DFT results

formula  theory  remark  transition level ε(1−/2−) measured from the VBM [eV]  transition level ε(1−/2−) measured down from the CBM [eV]  position of the -1/-2 defect transition level relative to E_vac [eV]
vacancy of Sn in unsupported monolayer SnSe in the puckered phase  HSE06 hybrid DFT  a shallow level, mostly set by the cell's size; depends on the cell's size; one charge is never the lowest in HSE06 (negative U); such values missed their lab check  0.61  0.99  -4.16